Calculated properties

Au4Ag3Sn2 in C2/m, (100) surface, 8.7 Å film / PBEsol / calculated band gap 0.00 eV
W5Mo4 in I4/mmm, (100) surface, 14.1 Å film / HSEsol / calculated band gap 0.00 eV
gudmundite (FeSSb) / MS-PBEl / calculated band gap 0.91 eV
KScSe2(11-20) slab in R-3m, #166, t_film = 9.9 Å / PBEsol / calculated band gap 1.29 eV
LaNiO3 in C2/c, #15 / HISS / calculated band gap 0.00 eV [measured: LaNiO3 (phase not stated): band gap = 0 eV (metallic, no gap)]
Fe3As in P63/mmc, (0001) surface, 6.3 Å film / BEEF-vdW / calculated band gap 0.00 eV
La3CoBi in I4/mcm / TASK / calculated band gap 0.00 eV
AgCuIn2Se2Te2 in C2, #5 / HSE06 / calculated band gap 0.82 eV
Ag2GeHgTe4(100) slab in I-42m, #121, t_film = 12.7 Å / HSE12s / calculated band gap 1.18 eV
Ag3Te in Pm-3m / r2SCAN+SOC / calculated band gap 0.00 eV
BaCaGe(100) slab in Pnma, #62, t_film = 8.5 Å / SOGGA / calculated band gap 0.00 eV
Hf3Si2(101) slab in P4/mbm, #127, t_film = 4.8 Å / HSE06 / calculated band gap 0.00 eV
CdClI in P21/m, #11, isolated sheet, 3-layer-thick film / r2SCAN+D3(BJ)+SOC / calculated band gap 2.96 eV
Ge4Ta3Zr2 in P21/c, #14 / HSEsol / calculated band gap 0.00 eV
AsBaBiCaCd in Cmc21, #36 / PBEsol / calculated band gap 0.20 eV
SbZn2Zr(100) slab in I-4m2, #119, t_film = 7.9 Å / vdW-DF3-opt2 / calculated band gap 0.00 eV
ordered ReS0.5SeTe0.5 in P-1, #2 / GW (G0W0@r2SCAN) / calculated band gap 1.43 eV
La3NiPt2Sn3(10-10) slab in P-62m, #189, t_film = 6.6 Å / HSE06 / calculated band gap 0.00 eV
Si6Ta2Ti in C222, #21 / PBEsol / calculated band gap 0.00 eV
Rh5Ta4 in I4/mmm, #139 / HSE06 / calculated band gap 0.00 eV
I4SeTl2(101) slab in I4/mmm, #139, t_film = 17.6 Å / TASK / calculated band gap 2.04 eV
Ca2Pt2GaSn3 in Cm, (010) surface, 4.4 Å film / r2SCAN / calculated band gap 0.00 eV
HfPtNiIn in F-43m, (110) surface, 9.0 Å film / HISS+SOC / calculated band gap 0.00 eV
Ge2Ru3Ta, slab model of the (101) surface, approximately 11 Å thick, indexed in the ordered unit cell, with Ni on the outermost Ru sites / HSE06 / calculated band gap 0.00 eV